{"formula": "La2Pt2SbAs", "sg": "C2/m, no. 12", "xc": "HSE06", "remark": "doubtful: the cell and its end members may not have kept one structure", "enthalpy of mixing ΔH_mix from the P63/mmc end members LaPtAs and LaPtSb [meV per atom]": 8.284}
{"formula": "Cd3SnSe4", "sg": "I-42m", "xc": "LDA", "remark": "without LO-TO splitting", "highest Γ-point phonon frequency [cm⁻¹]": 185}
{"formula": "Y3Au3Ag3AlGa2", "sg": "Imm2, no. 44", "xc": "PET-OMat-S (machine-learned potential)", "remark": "doubtful: the cell and its end members may not have kept one structure", "enthalpy of mixing ΔH_mix from the F-43m end members YAuAgAl and YAuAgGa [meV per atom]": -6.332}
{"formula": "La2ZnGe", "sg": "Fm-3m", "xc": "HSE06", "calculated energy band gap [eV]": 0.00}